DFT results

## Ni4GaAl [C2/m]
r2SCAN results
Al 3p PDOS per atom integrated over occupied states: 2.5
centroid of the occupied Al 3p PDOS (E$_F$ = 0): -4.33 eV

## AlLaPd$_2$ [Pnma]
r2SCAN results
reflectivity at 450 nm: 50 %
reflectivity at 550 nm: 53 %
reflectivity at 633 nm: 58 %
reflectivity at 650 nm: 58 %

## CaFeO$_6$Po [P$\bar{3}$1c]
r2SCAN+U results
formation enthalpy: -1.6 eV per atom

## Ge$_2$O$_8$Rb$_3$Ta [P$\bar{3}$m1]
r2SCAN results
average Bader volume of Rb: 25.2 Å^3
average Bader volume of Ge: 7.6 Å^3
average Bader volume of Ta: 8.9 Å^3
average Bader volume of O: 16.4 Å^3